{"compound": "aqueous conversion of [Y(OH)3(H2O)4] (capped octahedral, singlet) to [Y(OH)3(H2O)3] (octahedral, singlet)", "system": "reaction balanced with liquid water", "method": "ωB97M-V/SMD//B3LYP-D4 with 12 explicit outer waters and a learned potential's vibrations", "remark": "not checked against measurements; unsure by about 10 kJ/mol", "standard ΔG at 25 °C [kJ/mol]": 4.0}
{"compound": "aqueous conversion of [NiF3(OH)(H2O)2]²⁻ (distorted octahedral, triplet) to [NiF3(OH)(H2O)]²⁻ (square pyramidal, triplet)", "system": "reaction balanced with liquid water", "method": "LC-ωPBE-D3(BJ)/SMD//B3LYP-D4 with no outer waters", "remark": "not checked against measurements; a species may have a lower form", "standard ΔG at 25 °C [kJ/mol]": -7.4}
{"compound": "aqueous conversion of [WO3(OH)]⁻ (tetrahedral, singlet) to [WO2(OH)3]⁻ (trigonal bipyramidal, singlet)", "system": "reaction balanced with liquid water", "method": "PBE0-D3(BJ)/SMD//B3LYP-D4 with no outer waters", "remark": "not checked against measurements", "standard ΔG at 25 °C [kJ/mol]": 23.8}
{"compound": "the aqueous conversion of [CdF2(H2O)4] (distorted octahedral, singlet) to [CdF2(H2O)2] (tetrahedral, singlet)", "system": "balanced by liquid water", "method": "ωB97M-V/SMD//B3LYP-D4 with no outer waters", "remark": "not checked against measurements", "standard ΔG at 25 °C [kJ/mol]": 0.8}
{"compound": "aqueous conversion of [Ce(C4H4O6)(H2O)6]⁺ (dodecahedral, doublet, ligand bound by 2 carboxyl O, protonated at alcohol O ×2) to [Ce(C4H4O6)(H2O)5]⁺ (dodecahedral, doublet, ligand bound by 1 alcohol OH and 2 carboxyl O, protonated at alcohol O and coordinated alcohol O)", "system": "balanced by liquid water; ligand, in any protonation state: L-tartrate", "method": "LC-ωPBE-D3(BJ)/SMD//B3LYP-D4 with no outer waters", "remark": "not checked against measurements", "standard ΔG at 25 °C [kJ/mol]": -5.5}
{"compound": "the aqueous conversion of [Mn(NO3)(H2O)5]⁺ (octahedral, sextet, ligand bound by 1 O) to [Mn(NO3)(H2O)4]⁺ (octahedral, sextet, ligand bound by 2 O)", "system": "balanced by liquid water; ligand, in any protonation state: nitrate", "method": "r2SCAN-D4/SMD//B3LYP-D4 with no outer waters", "remark": "not checked against measurements", "standard ΔG at 25 °C [kJ/mol]": 0.5}
{"compound": "aqueous conversion of [Ta(O2)3(H2O)2]⁻ (distorted dodecahedral, singlet, ligand bound by 6 O) to [Ta(HO2)(O2)2(OH)(H2O)]⁻ (dodecahedral, singlet, ligand bound by 5 O and 1 OH, protonated at coordinated O)", "system": "balanced by liquid water; ligand, in any protonation state: peroxide", "method": "ωB97M-V/SMD//B3LYP-D4 with no outer waters", "remark": "not checked against measurements", "standard ΔG at 25 °C [kJ/mol]": 1.0}
{"compound": "aqueous conversion of [MoOCl(OH)3(H2O)]⁻ (octahedral, doublet) to [MoOCl(OH)3]⁻ (square pyramidal, doublet)", "system": "reaction balanced with liquid water", "method": "ωB97M-V/SMD//B3LYP-D4 with 12 explicit outer waters and a learned potential's vibrations", "remark": "not checked against measurements; unsure by about 10 kJ/mol", "standard ΔG at 25 °C [kJ/mol]": 10.0}
{"compound": "the aqueous conversion of [Cu(C3H4N2)(H2O)5]²⁺ (octahedral, doublet, ligand bound by 1 ring N, protonated at ring N) to [Cu(C3H4N2)(H2O)4]²⁺ (square pyramidal, doublet, ligand bound by 1 ring N, protonated at ring N)", "system": "balanced by liquid water; ligand, in any protonation state: pyrazole", "method": "ωB97M-V/SMD//B3LYP-D4 with no outer waters", "remark": "not checked against measurements", "standard ΔG at 25 °C [kJ/mol]": 7.1}
{"compound": "aqueous conversion of [Zn(C2O4)(H2O)4] (octahedral, singlet, ligand bound by 2 carboxyl O) to [Zn(C2O4)(H2O)3] (trigonal bipyramidal, singlet, ligand bound by 2 carboxyl O)", "system": "balanced by liquid water; ligand, in any protonation state: oxalate", "method": "PBE0-D3(BJ)/SMD//B3LYP-D4 with no outer waters", "remark": "not checked against measurements", "standard ΔG at 25 °C [kJ/mol]": -2.2}
{"compound": "the aqueous conversion of [TiF(OH)3(H2O)2] (distorted octahedral, singlet) to [TiF(OH)3(H2O)] (trigonal bipyramidal, singlet)", "system": "balanced by liquid water", "method": "PBE0-D3(BJ)/SMD//B3LYP-D4 with no outer waters", "remark": "not checked against measurements", "standard ΔG at 25 °C [kJ/mol]": -9.8}
{"compound": "the aqueous conversion of [Sr(C2O4)(H2O)6] (dodecahedral, singlet, ligand bound by 2 carboxyl O) to [Sr(C2O4)(H2O)7] (square antiprismatic, singlet, ligand bound by 1 carboxyl O)", "system": "balanced by liquid water; ligand, in any protonation state: oxalate", "method": "ωB97M-V/SMD//B3LYP-D4 with 12 explicit outer waters and a learned potential's vibrations", "remark": "not checked against measurements; unsure by about 10 kJ/mol", "standard ΔG at 25 °C [kJ/mol]": 6.0}
{"compound": "aqueous conversion of [MoO(OH)3(H2O)] (distorted trigonal bipyramidal, doublet) to [MoO(OH)3(H2O)2] (octahedral, doublet)", "system": "reaction balanced with liquid water", "method": "PBE0-D3(BJ)/SMD//B3LYP-D4 with no outer waters", "remark": "not checked against measurements", "standard ΔG at 25 °C [kJ/mol]": 17.5}
{"compound": "aqueous conversion of [MoO3F2(H2O)]²⁻ (distorted octahedral, singlet) to [MoO3F2]²⁻ (trigonal bipyramidal, singlet)", "system": "reaction balanced with liquid water", "method": "ωB97M-V/SMD//B3LYP-D4 with no outer waters", "remark": "not checked against measurements", "standard ΔG at 25 °C [kJ/mol]": -13.1}
{"compound": "aqueous conversion of [VOF3(OH)(H2O)]⁻ (distorted octahedral, singlet) to [VOF3(OH)]⁻ (square pyramidal, singlet)", "system": "reaction balanced with liquid water", "method": "PBE0-D3(BJ)/SMD//B3LYP-D4 with no outer waters", "remark": "not checked against measurements", "standard ΔG at 25 °C [kJ/mol]": -11.8}
{"compound": "aqueous conversion of [Co(HO2)3(H2O)3]⁻ (octahedral, quartet, ligand bound by 3 O, protonated at O ×3) to [Co(HO2)3(H2O)2]⁻ (trigonal bipyramidal, quartet, ligand bound by 3 O, protonated at O ×3)", "system": "balanced by liquid water; ligand, in any protonation state: peroxide", "method": "ωB97M-V/SMD//B3LYP-D4 with 12 explicit outer waters and a learned potential's vibrations", "remark": "not checked against measurements; unsure by about 10 kJ/mol", "standard ΔG at 25 °C [kJ/mol]": 2.0}
{"compound": "the aqueous conversion of [WO2F2(OH)2]²⁻ (distorted octahedral, singlet) to [WO3F2]²⁻ (trigonal bipyramidal, singlet)", "system": "balanced by liquid water", "method": "LC-ωPBE-D3(BJ)/SMD//B3LYP-D4 with no outer waters", "remark": "not checked against measurements", "standard ΔG at 25 °C [kJ/mol]": 9.1}
{"compound": "aqueous conversion of [MoO2Cl2(OH)]²⁻ (trigonal bipyramidal, doublet) to [MoOCl2(OH)3]²⁻ (octahedral, doublet)", "system": "reaction balanced with liquid water", "method": "ωB97M-V/SMD//B3LYP-D4 with 12 explicit outer waters and a learned potential's vibrations", "remark": "not checked against measurements; unsure by about 10 kJ/mol", "standard ΔG at 25 °C [kJ/mol]": 1.0}
{"compound": "aqueous conversion of [Ce(C2H4O2)(OH)(H2O)7]³⁺ (capped square antiprismatic, singlet, ligand bound by 1 carboxyl O, protonated at carboxyl O) to [Ce(C2H4O2)(OH)(H2O)6]³⁺ (square antiprismatic, singlet, ligand bound by 1 carboxyl O, protonated at carboxyl O)", "system": "balanced by liquid water; ligand, in any protonation state: acetate", "method": "r2SCAN-D4/SMD//B3LYP-D4 with no outer waters", "remark": "not checked against measurements", "standard ΔG at 25 °C [kJ/mol]": 10.1}
{"compound": "formation of trigonal-bipyramidal [ZnF(H2O)4]⁺(aq) from octahedral [ZnF(H2O)5]⁺(aq) (both singlets)", "system": "reaction balanced with liquid water", "method": "PBE0-D3(BJ)/SMD//B3LYP-D4 with no outer waters", "remark": "not checked against measurements", "standard ΔG at 25 °C [kJ/mol]": 0.7}
{"compound": "aqueous conversion of [WO2(C2H4NO2)(OH)(H2O)] (distorted octahedral, singlet, ligand bound by 1 amine N and 1 carboxyl O) to [WO2(C2H5NO2)(OH)2] (trigonal bipyramidal, singlet, ligand bound by 1 carboxyl O, protonated at amine N)", "system": "balanced by liquid water; ligand, in any protonation state: glycinate", "method": "PBE0-D3(BJ)/SMD//B3LYP-D4 with no outer waters", "remark": "not checked against measurements", "standard ΔG at 25 °C [kJ/mol]": -3.8}
{"compound": "aqueous conversion of [Fe(C4H4O5)(H2O)4]⁺ (octahedral, sextet, ligand bound by 1 alcohol O and 1 carboxyl O, protonated at carboxyl O) to [Fe(C4H4O5)(H2O)3]⁺ (octahedral, sextet, ligand bound by 1 alcohol O and 2 carboxyl O, protonated at carboxyl O)", "system": "balanced by liquid water; ligand, in any protonation state: L-malate", "method": "PBE0-D3(BJ)/SMD//B3LYP-D4 with no outer waters", "remark": "not checked against measurements", "standard ΔG at 25 °C [kJ/mol]": 11.9}
{"compound": "aqueous conversion of [Co(H2NSO3)(H2O)5]⁺ (octahedral, quartet, ligand bound by 1 amide N) to [Co(H2NSO3)(H2O)4]⁺ (octahedral, quartet, ligand bound by 1 amide N and 1 sulfuryl O)", "system": "balanced by liquid water; ligand, in any protonation state: sulfamate", "method": "PBE0-D3(BJ)/SMD//B3LYP-D4 with no outer waters", "remark": "not checked against measurements", "standard ΔG at 25 °C [kJ/mol]": 12.9}
{"compound": "aqueous conversion of [Ni(C3H2O4)2(H2O)2]²⁻ (octahedral, triplet, ligand bound by 4 carboxyl O) to [Ni(C3H2O4)2(H2O)3]²⁻ (octahedral, triplet, ligand bound by 3 carboxyl O)", "system": "balanced by liquid water; ligand, in any protonation state: malonate", "method": "PBE0-D3(BJ)/SMD//B3LYP-D4 with no outer waters", "remark": "not checked against measurements", "standard ΔG at 25 °C [kJ/mol]": 21.9}
{"compound": "aqueous conversion of [Mn(NH3)(H2O)6]²⁺ (pentagonal bipyramidal, sextet) to [Mn(NH3)(H2O)5]²⁺ (octahedral, sextet)", "system": "reaction balanced with liquid water", "method": "ωB97M-V/SMD//B3LYP-D4 with no outer waters", "remark": "not checked against measurements", "standard ΔG at 25 °C [kJ/mol]": -21.6}
{"compound": "aqueous conversion of [In(C2H7NO)(H2O)4]³⁺ (octahedral, singlet, ligand bound by 1 alcohol OH and 1 amine N, protonated at coordinated alcohol O) to [In(C2H8NO)(OH)(H2O)4]³⁺ (octahedral, singlet, ligand bound by 1 alcohol OH, protonated at amine N and coordinated alcohol O)", "system": "balanced by liquid water; ligand, in any protonation state: ethanolamine", "method": "r2SCAN-D4/SMD//B3LYP-D4 with no outer waters", "remark": "not checked against measurements", "standard ΔG at 25 °C [kJ/mol]": -1.1}
{"compound": "aqueous conversion of [Hf(C4H3O6)(OH)3(H2O)]²⁻ (distorted octahedral, singlet, ligand bound by 1 alcohol O and 1 carboxyl O, protonated at alcohol O) to [Hf(C4H3O6)(OH)3]²⁻ (octahedral, singlet, ligand bound by 1 alcohol O and 2 carboxyl O, protonated at alcohol O)", "system": "balanced by liquid water; ligand, in any protonation state: L-tartrate", "method": "r2SCAN-D4/SMD//B3LYP-D4 with no outer waters", "remark": "not checked against measurements", "standard ΔG at 25 °C [kJ/mol]": -14.8}
{"compound": "aqueous conversion of [Fe(C2H5O7P2)(OH)(H2O)3]⁻ (octahedral, sextet, ligand bound by 2 phosphoryl O, protonated at alcohol O and phosphoryl O) to [Fe(C2H6O7P2)(OH)2(H2O)2]⁻ (octahedral, sextet, ligand bound by 2 phosphoryl O, protonated at alcohol O and phosphoryl O ×2)", "system": "balanced by liquid water; ligand, in any protonation state: 1-hydroxyethane-1,1-diphosphonate", "method": "r2SCAN-D4/SMD//B3LYP-D4 with no outer waters", "remark": "not checked against measurements", "standard ΔG at 25 °C [kJ/mol]": 21.2}
{"compound": "aqueous conversion of [Cd(NO3)(OH)(H2O)4] (distorted octahedral, singlet, ligand bound by 1 O) to [Cd(NO3)(OH)(H2O)2] (trigonal bipyramidal, singlet, ligand bound by 2 O)", "system": "balanced by liquid water; ligand, in any protonation state: nitrate", "method": "LC-ωPBE-D3(BJ)/SMD//B3LYP-D4 with no outer waters", "remark": "not checked against measurements", "standard ΔG at 25 °C [kJ/mol]": -21.8}
{"compound": "aqueous conversion of [Cu(H2PO4)(H2O)5]⁺ (octahedral, doublet, ligand bound by 1 phosphoryl O, protonated at phosphoryl O ×2) to [Cu(H2PO4)(H2O)3]⁺ (square planar, doublet, ligand bound by 1 phosphoryl O, protonated at phosphoryl O ×2)", "system": "balanced by liquid water; ligand, in any protonation state: phosphate", "method": "r2SCAN-D4/SMD//B3LYP-D4 with no outer waters", "remark": "not checked against measurements", "standard ΔG at 25 °C [kJ/mol]": 12.6}
{"compound": "aqueous conversion of [WOCl(OH)2(H2O)2] (distorted octahedral, doublet) to [WOCl(OH)2(H2O)] (square pyramidal, doublet)", "system": "reaction balanced with liquid water", "method": "r2SCAN-D4/SMD//B3LYP-D4 with no outer waters", "remark": "not checked against measurements", "standard ΔG at 25 °C [kJ/mol]": 7.4}
{"compound": "aqueous conversion of [Hf(C2F3O2)(OH)3(H2O)2] (distorted octahedral, singlet, ligand bound by 1 carboxyl O) to [Hf(C2F3O2)(OH)3(H2O)3] (capped octahedral, singlet, ligand bound by 1 carboxyl O)", "system": "balanced by liquid water; ligand, in any protonation state: trifluoroacetate", "method": "r2SCAN-D4/SMD//B3LYP-D4 with no outer waters", "remark": "not checked against measurements", "standard ΔG at 25 °C [kJ/mol]": 20.7}